Calculations on Ta3NbWMo3 (Cmm2, No. 35) (+0.5% (001) biaxial strain) with AM05 yield a density of states within about 0.2 eV of the Fermi level of 0.665 states/eV per atom, an energy relative to the unstrained cell of 0.808 meV/atom and a mean in-plane stress, positive in tension of 1.714 GPa.

Calculations on Ni2In3 (P-3m1, No. 164) (under 6 GPa) with PBE yield a density of states within about 0.2 eV of the Fermi level of 0.309 states/eV per atom.

With vdW-DF-cx, we obtain for Nb4AsP3 (C2) (+1.6% biaxial strain in the (001) plane) (remark: doubtful) a density of states within about 0.2 eV of the Fermi level of 0.132 states/eV per atom.

Calculations on Al2PAs (R-3m, No. 166) (+2% (0001) biaxial strain) with revPBE yield a density of states within about 0.2 eV of the Fermi level of 0.391 states/eV per atom, a mean Fermi velocity of 6.548 10⁵ m/s, an energy relative to the unstrained cell of 6.846 meV/atom and a mean in-plane stress, positive in tension of 2.666 GPa.

With PBE, we obtain for CsCl-type AgLi (Pm-3m) a density of states within about 0.2 eV of the Fermi level of 0.296 states/eV per atom, a mean Fermi velocity of 10.11 10⁵ m/s, a shear modulus (Hill average) of 12.64 GPa, a Young's modulus (Hill average) of 34.52 GPa, an elastic constant C11 of 46.41 GPa and an elastic constant C12 of 40.91 GPa.

Calculations on AgCu2Sn (Fm-3m, No. 225) ((111)-plane biaxial strain: +4.5%, cell clamped out of plane) with PBE+D3(BJ) yield a density of states within about 0.2 eV of the Fermi level of 0.252 states/eV per atom and a mean Fermi velocity of 10.37 10⁵ m/s.

Calculations on Ni2GeSi (Pmn21) (on the lattice of Pd2GeSi) with PBEsol (remark: doubtful) yield a density of states within about 0.2 eV of the Fermi level of 0.385 states/eV per atom.

Calculations on InAl5 (C2/m) with PBE yield a density of states within about 0.2 eV of the Fermi level of 0.415 states/eV per atom.

Calculations on PbSiGe2 (Pmm2, No. 25) (shear strain of +4.5% between the [100] and [001] directions) with r2SCAN yield a density of states within about 0.2 eV of the Fermi level of 0.059 states/eV per atom.

Calculations on La2RuAlO6 (I4/m, No. 87) with PBE yield a density of states within about 0.2 eV of the Fermi level of 0.429 states/eV per atom, a spin polarisation near the Fermi level of -89.48 % and a largest spin moment on one atom of 0.543 μB.

With WC, we obtain for Au2PdNiSi4 (Pm, No. 6) a density of states within about 0.2 eV of the Fermi level of 0.374 states/eV per atom.

With r2SCAN, we obtain for Y2AlSi2 (Immm) (+1.5% uniaxial strain along [010]) a density of states within about 0.2 eV of the Fermi level of 0.459 states/eV per atom, an energy relative to the unstrained cell of 1.094 meV/atom and a uniaxial stress, positive in tension of 1.080 GPa.

Calculations on MoCo3GeSi3 (R3, No. 146) with LAK (remark: doubtful: the average over energy may be far from the value at the Fermi level itself, and can even change the other way) yield a density of states within about 0.2 eV of the Fermi level of 0.685 states/eV per atom.

With LDA+U, we obtain for BiFeO3 (R3c, No. 161) (NM calculation) a density of states within about 0.2 eV of the Fermi level of 0.614 states/eV per atom.

With revTPSS, we obtain for NbMoN2 (Pmm2, No. 25) a density of states within about 0.2 eV of the Fermi level of 0.402 states/eV per atom.

Calculations on ZnAg3 (Cmmm) with RPBE+SOC yield a density of states within about 0.2 eV of the Fermi level of 0.230 states/eV per atom and a mean Fermi velocity of 11.47 10⁵ m/s.

With LDA, we obtain for IrCo5 (Amm2) (at 6 GPa) a density of states within about 0.2 eV of the Fermi level of 1.105 states/eV per atom, a spin polarisation near the Fermi level of -20.28 % and a largest spin moment on one atom of 1.794 μB.

With SCAN, we obtain for Sr2TiFeO6 (Fm-3m) (+3% uniaxial strain along [110], other dimensions held) (remark: doubtful: the run may have ended in a false, metastable or unconverged electronic or spin state) a density of states within about 0.2 eV of the Fermi level of 0.323 states/eV per atom, a spin polarisation near the Fermi level of -14.84 % and a largest spin moment on one atom of 2.413 μB.

Calculations on RuFe6 (C2/m, No. 12) (uniaxial [010] strain of -1.5%) with LDA yield a density of states within about 0.2 eV of the Fermi level of 1.060 states/eV per atom, a spin polarisation near the Fermi level of 19.31 % and a largest spin moment on one atom of 2.268 μB.

Calculations on an isolated sheet of HfZrSn2Se8 with LDA yield a density of states within about 0.2 eV of the Fermi level of 0.199 states/eV per atom.

With LDA, we obtain for Sn2VSiGe4 (Pm, No. 6) (with the lattice vectors of Sn2PbSiGe4) a density of states within about 0.2 eV of the Fermi level of 0.468 states/eV per atom, a spin polarisation near the Fermi level of 66.93 % and a largest spin moment on one atom of 0.891 μB.

Calculations on MnVAsSb (P3m1, No. 156) (under 6 GPa) with PBEsol yield a density of states within about 0.2 eV of the Fermi level of 0.859 states/eV per atom, a mean Fermi velocity of 2.319 10⁵ m/s, a spin polarisation near the Fermi level of -18.81 % and a largest spin moment on one atom of 2.372 μB.

Calculations on Mo2Cr2CN3 (P3m1) (+1.5% biaxial strain in the (10-10) plane) with r2SCAN (remark: doubtful) yield a density of states within about 0.2 eV of the Fermi level of 0.478 states/eV per atom.

With PW91, we obtain for CoAuIn2Al2 (R-3m) a density of states within about 0.2 eV of the Fermi level of 0.517 states/eV per atom.